Computed values

crystal & system & theory & remark & result \\
\hline
surface reaction (CH$_{3}$)$_{3}$CN_ad → CH$_{3}$C(CH$_{2}$)(CH$_{3}$)N_ad + H_ad on Si-terminated MoSi$_{2}$(112) (tetragonal phase) in the presence of 7.3 coadsorbed N per nm² & 1.24 nm² cell & rev-vdW-DF2 & not checked against measurements; the surface itself rearranges; an adsorbed state may be short-lived; the layer rearranges into a higher form than its reference, and a lower one may exist; the layer has a lower arrangement that the search missed; may include a further rebuilding of the surface & reaction energy (each species adsorbed separately) -0.65 eV \\
adsorbate-free Al(111) & reaction ZnEt* → Zn* + Et* (further dissociation; following ZnEt2 → ZnEt* + Et*; the grafted Zn is bonded to three Al of the surface), 1.10 nm² cell & RPBE//r²SCAN+rVV10 & not checked against measurements & reaction energy 0.41 eV; reaction energy (to the product, at the best site found) 0.03 eV \\
CCHCHCHC* → CHCHCHC* + C* on N/Ir(111) (N precoverage = 3.9 nm⁻²) & 1.03 nm² cell & RPBE//rev-vdW-DF2 & not checked against measurements & reaction energy (each species adsorbed separately) 1.43 eV \\
amorphous InGaZnO4 with 6.9 OH per nm² & reaction OH* + HCOOH → O2CH* + H2O (surface group's replacement), 1.16 nm² cell & RPBE//r²SCAN+rVV10 & not checked against measurements; one patch of a glass that a learned potential made & reaction energy (from the separated reactants to the separated products) -0.33 eV; reaction energy (from the separated reactants to the adsorbed products, before desorption) -0.21 eV; desorption energy of the gaseous product -0.12 eV \\
H elimination from adsorbed SiH$_{2}$Cl$_{2}$ to adsorbed SiHCl$_{2}$ on Si-terminated IrSi(011) (lattice axes b < a < c) carrying 8.9 Cl/nm² & 1.57 nm² cell & rev-vdW-DF2 & not checked against measurements; the layer rearranges into a higher form than its reference, and a lower one may exist; an adsorbed state may be short-lived & reaction energy (each species adsorbed separately) -0.70 eV \\
adsorbate-free Ta(110) & reaction ZnEt* → Zn* + Et* (further dissociation; following ZnEt2 → ZnEt* + Et*; the grafted Zn is bonded to three Ta of the surface), 1.23 nm² cell & RPBE//r²SCAN+rVV10 & not checked against measurements & reaction energy 0.34 eV; reaction energy (to the product, at the best site found) -0.10 eV \\
clean AlN(10-10) & reaction Si2H6(g) → SiH3* + SiH3* (dissociative adsorption; SiH3 goes to the N atom and SiH3 to the Al atom) at two bonded surface atoms (bare Al and bare N), 1.23 nm² cell & r²SCAN+rVV10 & not checked against measurements; other bonds change too & reaction energy (from the separated reactants to the product) -2.79 eV \\
reaction C2H2* → 2 CH* on Al-terminated D023-ZrAl3(110) & - & optB88-vdW//rev-vdW-DF2 & not checked against measurements & reaction energy (each species adsorbed separately) 0.02 eV \\
surface reaction CHCHCHCHC_ads → CCHCHCHC_ads + H_ads on RuAl(110), Al/Ru termination & - & RPBE//rev-vdW-DF2 & not checked against measurements & reaction energy (each species adsorbed separately) -0.60 eV \\
CH$_{3}$CH$_{2}$I* dissociation to C$_{2}$H$_{5}$* + I* on O/Ru(0001) with 9.8 O atoms/nm² & 1.02 nm² cell & optB88-vdW//rev-vdW-DF2 & not checked against measurements; the layer rearranges into a higher form than its reference, and a lower one may exist & reaction energy (each species adsorbed separately) -0.43 eV \\
CH$_{3}$OH* dissociation to CH$_{3}$O* + H* on F/Rh(111) with 11.9 F atoms/nm² & 1.01 nm² cell & optB88-vdW//rev-vdW-DF2 & not checked against measurements & reaction energy (each species adsorbed separately) 1.47 eV \\
Si$_{0.75}$Ge$_{0.25}$(001)-(2×1) with H background coverage around the reaction site & reaction Ge2H6(g) → GeH3* + GeH3* (dissociative adsorption) at the two atoms of one dimer (bare Si and bare Si), 2.41 nm² cell & HSE06-D3(BJ)//r²SCAN+rVV10 & not checked against measurements; one random arrangement of the alloy; other bonds change too; the product isn't quite the equation's & reaction energy (from the separated reactants to the product) -1.49 eV \\
CH$_{3}$CH(CH$_{3}$)NH$_{2}$* dissociation to CH$_{3}$CH(CH$_{3}$)NH* and H* on NiSi(010) with mixed Ni/Si termination (indexed with b < a < c) & - & optB88-vdW//rev-vdW-DF2 & not checked against measurements & reaction energy (each species adsorbed separately) -0.35 eV \\
decomposition of surface-bound CH$_{3}$NH$_{2}$ to surface-bound CH$_{3}$ and NH$_{2}$ on aluminum-terminated NiAl(100) & - & rev-vdW-DF2 & not checked against measurements & reaction energy (each species adsorbed separately) -1.58 eV \\
hydroxylated m-HfO$_{2}$(001) with 7.6 bridging OH per nm² & reaction O-H* + O-TiCl3* → (O)2TiCl2* + HCl (later ligand exchange; following O-H* + TiCl4 → O-TiCl3* + HCl; the grafted Ti is bonded to two O and one OH of the surface), 1.06 nm² cell & HSE06-D3(BJ)//r²SCAN+rVV10 & not checked against measurements & reaction energy (to the separated products) 2.15 eV; reaction energy (to the separated products, at the best site found) 0.87 eV \\
CH$_{2}$CHCC* → CHCHCC* + H* on the Al-terminated Ni$_{2}$Al$_{3}$(10-11) surface & - & RPBE//rev-vdW-DF2 & not checked against measurements & reaction energy (each species adsorbed separately) 0.24 eV \\
clean InP(110) & etch step *PH2 + *PH → *P + PH3(g) (PH3 forming from PH2 and a neighbouring PH; once the site has reacted with 3 HBr), 1.47 nm² cell & HSE06-D3(BJ)//r²SCAN+rVV10 & not checked against measurements; other bonds change too; the initial surface may have a lower form; the reference surface relaxed to a lower form & reaction energy (to the separated products) 1.94 eV; reaction energy (to the separated products, at the best site found) 1.16 eV \\
amorphous SiO$_{2}$ with 4.1 OH groups per square nanometer & reaction O-H* + O-Fe(iPr-amd)* → (O)2Fe* + HiPr-amd (later ligand exchange; following O-H* + Fe(iPr-amd)2 → O-Fe(iPr-amd)* + HiPr-amd; the grafted Fe is bonded to one O of the surface; iPr-amd = N,N'-diisopropylacetamidinato), 1.45 nm² cell & rev-vdW-DF2//r²SCAN+rVV10 & not checked against measurements; may be largely strain; one patch of a glass that a learned potential made & reaction energy (to the separated products) 1.37 eV; reaction energy (to the adsorbed products, before desorption) -0.75 eV; desorption energy of the gaseous product 2.12 eV \\
amorphous Si2N2O with 1.7 NH2, 3.4 OH and 3.4 NH per nm² & etch step (*O)SiF3 + HF(g) + HF(g) → *OH + HF(g) + SiF4(g) (HF breaking the last Si-O back bond, with a second HF as the proton's relay; once the site has reacted with 2 HF; the site also has a dative bond to *NH2), at the Si that starts bonded to F at 1.64, F at 1.64, F at 1.67, N at 1.75 and O at 1.77 Å, whose 1.77 Å bond breaks, 1.18 nm² cell & rev-vdW-DF2//r²SCAN+rVV10 & not checked against measurements; its edge-sharing tetrahedra may be unusually reactive; one patch of a glass that a learned potential made; one site of one small amorphous model; the reference surface relaxed to a lower form; the surface is metastable, as it has a lower form & reaction energy (from the separated reactants to the separated products) -0.32 eV \\
reaction SiCH3* → CH3* + Si* on Ni-terminated δ-Ni2Si(100) (axes b < a < c) precovered with 13.4 Si per nm² & 1.05 nm² cell & RPBE//rev-vdW-DF2 & not checked against measurements; the surface itself rearranges & reaction energy (each species adsorbed separately) -0.49 eV \\
dissociation of adsorbed BH$_{3}$ into adsorbed BH$_{2}$ and H on N(CH$_{3}$)$_{2}$-precovered Mo(110) (4.5 N(CH$_{3}$)$_{2}$ per nm²) & 1.12 nm² cell & r²SCAN+rVV10//rev-vdW-DF2 & not checked against measurements; the layer rearranges into a higher form than its reference, and a lower one may exist & reaction energy (each species adsorbed separately) -0.38 eV \\
bare a-Al$_{2}$O$_{3}$ & etch step SF4(g) → F (on 1 Al) + SF3 (on 1 O) (SF4 breaking its S-F bond), 1.11 nm² cell & r²SCAN+rVV10 & not checked against measurements; one patch of a glass that a learned potential made & reaction energy (from the separated reactants to the product) -2.24 eV \\
reaction Ti(CH3NCH2)(N(CH3)2)Cl2* → Ti(N(CH3)2)Cl2* + CH3NCH2* on Si-terminated C49-TiSi2(021) (axes a < c < b) & - & r²SCAN+rVV10//rev-vdW-DF2 & this method puts whole depositions too far uphill & reaction energy (each species adsorbed separately) 0.21 eV \\
reaction Cu(hfac)(vtms)* → Cu(vtms)* + hfac* on Al/Cu-terminated η2-CuAl(001) (axes b < c < a) & hfac: hexafluoroacetylacetonate, vtms: vinyltrimethylsilane, SiC5H12 & optB88-vdW//rev-vdW-DF2 & this method puts whole depositions too far uphill & reaction energy (each species adsorbed separately) -0.34 eV \\
ZnF$_{2}$(110) with a single ZnF$_{2}$ unit added & ligand transfer F* + Al(CH3)3 → CH3* + AlF(CH3)2, which hands CH3 to the added Zn atom (originally bonded to 5 F), 1.65 nm² cell & RPBE//r²SCAN+rVV10 & not checked against measurements; a surface atom is also pulled from its site & reaction energy (from the separated reactants to the separated products) -1.51 eV; reaction energy (from the separated reactants to the adsorbed products, before desorption) -2.08 eV; desorption energy of the gaseous product 0.57 eV \\
amorphous-phase GeO$_{2}$ & reaction Ge-O + HBr → Ge-Br + H-O of one molecule with one Ge-O bond, at one 1.74 Å bond picked as typical, with the attacked Ge bonded to 4 O, and the leaving O to 2 Ge at an angle of 127° to the bond & r²SCAN on r²SCAN+rVV10 geometries & the same calculation in r2SCAN+rVV10 missed its lab check on reaction energies; a learned potential made the glass; the attacked bond doesn't fully break & reaction energy (from the free gas and the empty glass, negative if favourable) 0.60 eV \\
amorphous-phase WO$_{3}$ & reaction W-O + NH3 → W-NH2 + H-O of one molecule with one W-O bond, mean over 3 typical bonds & r²SCAN on r²SCAN+rVV10 geometries & the same calculation in r2SCAN+rVV10 missed its lab check on reaction energies; a learned potential made the glass; its cells are open ones, with large voids; the search is unsure in glasses with a metal; at some sites the attacked bond doesn't fully break & reaction energy (from the free gas and the empty glass, negative if favourable) 0.10 eV \\
reaction Cu(dmap)2* → Cu(dmap)* + dmap* on Al-terminated θ-CuAl2(001) precovered with 10.9 O per nm² & 1.83 nm² cell, dmap: 1-dimethylamino-2-propoxide & optB88-vdW//rev-vdW-DF2 & this method puts whole depositions too far uphill; the surface itself rearranges; the layer rearranges into a higher form than its reference, and a lower one may exist; an adsorbed state may be short-lived; it may split as it lands; the layer rearranges into a lower form than its reference; the layer has a lower arrangement that the search missed & reaction energy (each species adsorbed separately) -2.44 eV \\
SiH$_{3}$Cl* → SiH$_{3}$* + Cl* step on Si-terminated NbSi$_{2}$(10-12) at a N(CH$_{3}$)$_{2}$ precoverage of 3.9 nm⁻² & 1.53 nm² cell & r²SCAN+rVV10//rev-vdW-DF2 & not checked against measurements; an adsorbed state may be short-lived; the surface itself rearranges & reaction energy (each species adsorbed separately) -0.81 eV \\
amorphous-phase Nb$_{2}$O$_{5}$ & reaction Nb-O + HCl → Nb-Cl + H-O of one molecule with one Nb-O bond, mean over 2 typical bonds & r²SCAN+rVV10 & this method missed its lab check on reaction energies; a learned potential made the glass; the search is unsure in glasses with a metal; many such bonds gave no path; at some sites the attacked bond doesn't fully break; at some sites it includes a lasting rearrangement of the glass & reaction energy (from the free gas and the empty glass, negative if favourable) 0.08 eV \\
silicon-rich hydrogenated amorphous silicon nitride (SiN:H) with 13% H (modelled as Si52N56H16) & reaction Si-Si + H2 → Si-H + H-Si of one molecule with one Si-Si bond, lowest found in a search over such bonds & rev-vdW-DF2 on r²SCAN+rVV10 geometries & the same calculation in r2SCAN+rVV10 missed its lab check on reaction energies; the glass is a bond-switching model & reaction energy (from the free gas and the empty glass, negative if favourable) -0.41 eV \\
surface reaction SiH$_{4}$* + Cl* ⟶ SiH$_{3}$* + HCl* over Si-terminated Mo$_{3}$Si(110) with 8.9 nm⁻² of preadsorbed Cl & 1.35 nm² cell & optB88-vdW//rev-vdW-DF2 & not checked against measurements; the layer rearranges into a higher form than its reference, and a lower one may exist & reaction energy (each species adsorbed separately) 0.52 eV \\